LaLuZr2O7 (Imma, No. 74) was studied in SevenNet-l3i5 (machine-learned potential) (remark: doubtful: the cell and its end members may not have kept one structure), where its alloy formation enthalpy from the Fd-3m parent compounds La2Zr2O7 and Lu2Zr2O7 equals 9.168 meV per atom. Within DFT-PBE, LaLu3Zr4O14 (R-3m, No. 166) (remark: doubtful: it includes the strain energy of another functional's geometry) is found to have an alloy formation enthalpy from the Fd-3m parent compounds La2Zr2O7 and Lu2Zr2O7 of 7.883 meV per atom. Within SevenNet-l3i5 (machine-learned potential), La3LuZr4O14 (R-3m) (remark: doubtful: the cell and its end members may not have kept one structure) is found to have an alloy formation enthalpy from the Fd-3m parent compounds La2Zr2O7 and Lu2Zr2O7 of 5.630 meV per atom.